Simulation summary

Within r²SCAN, N on Ge's site next to Si on Ge's site in diamond-cubic Ge (Fd-3m) (at the measured lattice, charge -1, atom: Ge with 1 N at 1.97 Å and 3 Ge at 2.45 to 2.54 Å, 2.0 Å from the defect) is found to have a net Bader charge on Ge in the ground state of 0.48 e and a Ge Bader charge variation ΔQ with respect to the perfect lattice of 0.48 e.